Task: estimate the r2SCAN on r2SCAN+rVV10 geometries result for a surface Ir atom (bonded to 9 Ir, and to F of the adsorbate; level with the adsorbate-free surface's top heavy atom; one of 3 alike) beside intact adsorbed MoF6 on bare Ir(111) (coverage 0.98 per nm²) (remark: partly dissociated, with a bond stretched by over 18%).
Answer: Bader charge of Ir (ground state) 0.21 e, Bader charge of Ir (with the core hole, counting its charge) 0.04 e and range of the initial-state Ir 4f7/2 shifts over the like atoms (highest less lowest) 0.09 eV